When the band of the bend of CH bonded to two C and Hf (the 6th highest in wavenumber of 6 such; 3 modes per cell) at the reacting site after the step O-H* + O-Hf(C5H5)(NMe2)2* → (O)2Hf(C5H5)(NMe2)* + HNMe2 (earlier: HfCp(NMe2)3 binds at O-H and loses NMe2 as HNMe2) on amorphous SiO₂ with 4.1 OH/nm² (supercell cross-section 1.5 nm²) is calculated with r²SCAN+rVV10 (remark: such values missed their lab check in r2SCAN+rVV10; one small patch, and a learned potential made the glass; the product may have lower forms), the harmonic wavenumber (intensity-weighted mean) is 830 cm-1 and the harmonic wavenumber with D in place of H is 641 cm-1.
We ran HSE06 on Ti incorporated on the Al sublattice (TiAl) in aluminum nitride (minimum-energy configuration at every charge state) (remark: not checked against measurements) and found that its transition level above the valence band top at a hydrostatic volume change of -1.5% (0/-1) is 4.983 eV, its transition level above the valence band top at a hydrostatic volume change of +1.5% (0/-1) is 4.883 eV, its transition level above the valence band top at -2% biaxial strain in the (001) plane (0/-1) is 5.263 eV, its transition level above the valence band top at +2% biaxial strain in the (001) plane (0/-1) is 4.595 eV, its transition level above the valence band top at -1% strain under uniaxial stress along [100] in the most favourable orientation (0/-1) is 5.009 eV and its transition level above the valence band top at +1% strain under uniaxial stress along [100] in the most favourable orientation (0/-1) is 4.879 eV.
We ran scalar-relativistic MP2 on the Sc–Au pair (neutral atoms, isolated) (lowest electronic state found, head-on collision, vs. center-of-mass energy) (remark: not checked against measurements) and found that its distance of closest approach (at 1 eV) is 1.847 Å, its distance of closest approach (at 3 eV) is 1.758 Å, its distance of closest approach (at 10 eV) is 1.581 Å, its distance of closest approach (at 30 eV) is 1.358 Å and its distance of closest approach (at 100 eV) is 1.095 Å.
When scission of surface-bound AlH(CH₃)Br into surface-bound AlHBr and CH₃ on the Al/Sc termination of Al₃Sc(111) is calculated with harmonic transition-state theory on r²SCAN+rVV10//rev-vdW-DF2 (remark: the same calculation in rev-vdW-DF2 missed its lab check on barriers), the log10 of the forward rate constant in s⁻¹ (200 °C) is 3.3, the log10 of the forward rate constant in s⁻¹ (300 °C) is 4.9, the log10 of the forward rate constant in s⁻¹ (400 °C) is 6.0, the log10 of the backward rate constant in s⁻¹ (300 °C, per site at unit coverages) is 7.0 and the log10 of the reaction probability per collision from the gas (300 °C) is 0.0.
When an O atom (bonded to 2 In and 1 Ga at 1.84 to 2.16 Å) in InGaZnO₄ (amorphous, low density, 4.75 g/cm³) (melt-quench model no. 8, without defects) is calculated with LAK on r²SCAN geometries (remark: such values missed their lab check; a learned potential made the glass), the quadrupole coupling C_Q of ¹⁷O is 3.43 MHz.
We ran rev-vdW-DF2//r²SCAN+rVV10 on the etch step *Ga + *NH2 + HF(g) → *Ga-F + NH3(g) (HF turning NH2 into NH3; once the site has reacted with 2 HF) on bare GaN(10-10) (0.99 nm² cell) (remark: not checked against measurements) and found that its activation barrier (from the adsorbed state) is 1.60 eV, its transition-state energy (relative to the separated reactants) is 0.75 eV and its reverse barrier (from the adsorbed products) is 0.82 eV.
We ran LAK with a full core hole on r²SCAN geometries on an O atom (of a hydroxyl; neighbours Ga at 1.99 Å (which has 4 O), In at 2.24 Å (6 O), In at 2.25 Å (6 O); H at 0.988 Å; 0.99 Å from the defect) at interstitial H (charge +1; as a hydroxyl; nearest metals In at 2.6 Å, Ga at 2.6 Å, In at 2.7 Å, Ga at 2.7 Å and Ga at 3.0 Å) in a-InGaZnO (In:Ga:Zn = 2:2:1) (1 eV smearing, energy calibration from the experimental ZnO peak position) (remark: such values missed their lab check; a learned potential made the glass) and found that its onset of the O K-edge absorption (where the cross-section reaches 0.25 Mb) is 534.12 eV, its centroid of the O K-edge absorption (over 528 to 548 eV) is 539.45 eV, its peak energy of the O K-edge absorption (1st of 2 peaks) is 536.1 eV and its peak energy of the O K-edge absorption (2nd of 2 peaks) is 539.5 eV.
When the gas-phase reaction GeH3I → GeH3 + I is calculated with PBE0-D3(BJ), the Ge-I distance to the leaving ligand in the reactant is 2.515 Å, the total Wiberg-Mayer bond order to the leaving ligand is 0.99, the relaxed force constant of the bond that breaks is 171 N/m, the Bader charge on the leaving ligand in the reactant is -0.39 e and the electronic dissociation energy to unrelaxed fragments is 312 kJ/mol.
When the reaction [Si(C₃H₂O₄)(C₃H₃O₄)(OH)(H₂O)₂](aq) ⇌ [Si(C₃H₂O₄)₂(OH)(H₂O)]⁻(aq) + H₂O + H⁺(aq) (ligand, in any protonation state: malonate) is calculated with ωB97M-V/SMD//B3LYP-D4 with 12 explicit outer waters plus a DLPNO-CCSD(T) correction found without them (remark: the same calculation in ωB97M-V/SMD missed its lab check; the method's mean absolute error on like measurements is 1.9 log units), the pKa at 25 °C is -4.8.
We ran harmonic transition-state theory on RPBE//rev-vdW-DF2 on the elementary step CH₃C(C)CH₂* + O* → CH₃C(C)CH* + OH* on Mo(110) and found that its log10 of the forward rate constant in s⁻¹ (200 °C, per site at unit coverages) is 0.1, its log10 of the forward rate constant in s⁻¹ (300 °C, per site at unit coverages) is 2.3, its log10 of the forward rate constant in s⁻¹ (400 °C, per site at unit coverages) is 3.9 and its log10 of the backward rate constant in s⁻¹ (300 °C, per site at unit coverages) is 7.1.
We ran r2SCAN on an O atom (bonded to 3 Ga; 2.82 Å from the defect) at an O vacancy (charge +2; the missing O was bonded to 3 Ga and 1 Zn; nearest metals Ga at 1.9 Å, Zn at 2.4 Å, Ga at 2.4 Å, Ga at 2.5 Å and Ga at 3.2 Å) in amorphous Ga-Zn-O with Ga:Zn = 5:1 (remark: not checked against measurements; a learned potential made the glass; without the cell's charged background, about 0.2 eV higher per unit of positive charge; with the core hole its sign may differ) and found that its initial-state O 1s binding-energy shift (relative to its element's mean in the defect-free film) is 0.06 eV and its initial-state O 1s binding-energy shift (relative to the same atom without the defect) is 0.02 eV.
We ran r²SCAN-D4//ωB97X-D3(BJ) on S₂⁻ formation by electron attachment to gas-phase S₃ with loss of a neutral sulfur atom (parent molecule: trisulfur) (remark: not checked against measurements) and found that its thermochemical threshold energy at 0 K is 1.15 eV.
We ran optB88-vdW//rev-vdW-DF2 on atomic F adsorbed on Ni/Si-terminated NiSi(010) (axes b < a < c) (remark: the same calculation in rev-vdW-DF2 missed its lab check on binding energies) and found that its harmonic free energy of adsorption at 10 Pa (200 °C) is -4.42 eV, its harmonic free energy of adsorption at 10 Pa (300 °C) is -4.21 eV and its harmonic free energy of adsorption at 10 Pa (400 °C) is -4.00 eV.
We ran ωB97X-D3(BJ) on gaseous MoOS⁻ (quartet, anion of: oxosulfidomolybdenum) and found that its Mo-O distance is 1.709 Å, its Mo-S distance is 2.196 Å and its O-Mo-S angle is 133 degrees.
When interfacial B at coincident Mo(110)/w-AlN(0001̄) (N-terminated) (substituting on the most open Mo site, one solute atom per 0.84 nm², matched at 6:5 surface cells, rotated by 19.5°, AlN strained by 1.4% and -0.6%) is calculated with r2SCAN (remark: not checked against measurements; an idealized interface, with no sites tried inside the AlN), the segregation energy from an interstitial site in bulk Mo (negative if bound) is 0.25 eV.
We ran DD-PBE0 on HSE06 geometries on interstitial C next to interstitial O in 4H-SiC (space group P63mc) (4H polytype, charge -1, spin 1/2, about Cs symmetry) and found that its net spin on all the C atoms is 0.80 electrons, its net spin on all the O atoms is 0.01 electrons and its net spin on all the Si atoms is 0.19 electrons.